silicon (001)-2x1 passivated with chlorine except at the sites involved, reaction SiCl4(g) → SiCl3* + Cl* (dissociative adsorption) at the two atoms of one dimer (bare Si and bare Si), 2.36 nm² surface cell by r2SCAN+rVV10 => length of the new Si-Si bond in the product 2.37 Å, length of the new Cl-Si bond in the product 2.06 Å